First-principles data

C8H8Br2N2OSTe (P-1) by r2SCAN+rVV10 -> average Bader charge of Br -0.07 e